Calculated properties

1. Heusler PrAg₂In: r2SCAN bulk modulus K 77 GPa
2. ZrCu₂Zn₉ [#141]: r2SCAN bulk modulus K 119 GPa
3. HfPd3 [Pm-3m]: r2SCAN bulk modulus K 197 GPa
4. Mg₂ZnBN₃ [#194]: r2SCAN bulk modulus K 119 GPa